Calculated properties

formula, case, functional, remark, "log10(θ) at adsorption-desorption equilibrium for the intact molecule, 250 °C, reactions ignored"
a-TiO₂ with an OH site density of 4.1 sites/nm², "MoO2Br2 adsorbed, at a gas pressure of 10 Pa, in a 1.46 nm² simulation cell", transition-state theory on r2SCAN+rVV10, not checked against measurements; one patch of a glass that a learned potential made, -2.0